- BiZr (P213), (0 0 1) facet, 11.5-Å-thick slab: HSE calculated band gap 0.00 eV
- SnGaIr2Ba (P4/nmm), (1 0 0) facet, 4.4-Å-thick slab: r²SCAN+SOC (remark: doubtful) DOS within ~0.2 eV of EF 0.453 states/eV per atom
- PdTi4S8 (C2/m), point defect Cl_S (site 1 of 3), site fraction 1/16: GGA-PBEsol DOS within ~0.4 eV of EF 0.399 states/eV per atom
- In4Cu (P4/nbm): GGA-PBEsol V/N 22.5 Å³ per atom